| crystal | space group | case | functional | remark | result |
|---|---|---|---|---|---|
| CoSi2 | Fm-3m | dissolved W, rich limits set by the pure elements or spontaneous vacancies, ignoring other compounds | PBEsol on r²SCAN geometries | the same calculation in r2SCAN missed its lab check; this route is in doubt | activation energy for Co-vacancy-mediated diffusion at equilibrium under Co-rich conditions, referenced to the most stable site 6.98 eV; activation energy for Co-vacancy-mediated diffusion at equilibrium under Si-rich conditions, referenced to the most stable site 3.08 eV |
| TeO⁺ + OH + 2e⁻ channel in electron ionization of gas-phase TeO(OH) | - | - | r²SCAN-D4//ωB97X-D3(BJ) | not checked against measurements | reaction threshold energy from thermochemistry at 0 K 12.13 eV |
| gaseous SiHClI | - | name: chloroiodosilyl radical | PBE0-D3(BJ)//ωB97X-D3(BJ) | - | AIE 7.65 eV |
| gas-phase ligand-exchange reaction TaBr5 + AlH3 → TaHBr4 + AlH2Br | - | - | ωB97X-D3(BJ) | - | length of the first reactant's tantalum–bromine bond undergoing reaction 2.46 Å; MBO(Ta–Br) for the reacting bond in the first reactant 1.15; Hirshfeld stockholder charge of the first reactant's tantalum atom 0.48 e; r(Al-H) for the reacting bond of reactant 2 1.59 Å; Mayer bond index for the Al-H bond that reacts in the second reactant 0.95; Hirshfeld partial charge on the Al atom of the second reactant 0.49 e |